transition-state theory on RPBE with r2SCAN+rVV10's prefactor gives a single Ta adatom on Cu(100) under 3% of biaxial tension (remark: not checked against measurements; the adatom is metastable, as it's lower once it enters or rearranges the surface; functionals disagree on its spin; the prefactor is assumed, and may be tenfold off) an exchange rate per path with a surface atom at 25 °C of 1e+10 s⁻¹, an exchange rate per path with a surface atom at 100 °C of 3e+10 s⁻¹ and an exchange rate per path with a surface atom at 250 °C of 1.1e+11 s⁻¹.